Ba2LuAuO6 in Fm-3m, no. 225, gold-197 Mössbauer spectra / DFT (r2SCAN) / quadrupole splitting ΔEQ of Au: 0.00 mm/s
Y4AuAl12 in Im-3m, 197Au Mössbauer spectrum / DFT (r2SCAN) / quadrupole splitting ΔEQ of Au: 0.00 mm/s
Ni6AuZnN2 in Fm-3m, no. 225, gold-197 Mössbauer spectra / DFT (r2SCAN) / quadrupole splitting ΔEQ of Au: 0.00 mm/s
MgHfAuZn in F-43m, 197Au Mössbauer spectrum / DFT (r2SCAN) / quadrupole splitting ΔEQ of Au: 0.00 mm/s
ScAu2Al in Fm-3m, no. 225, gold-197 Mössbauer spectra / DFT (r2SCAN) / quadrupole splitting ΔEQ of Au: 0.00 mm/s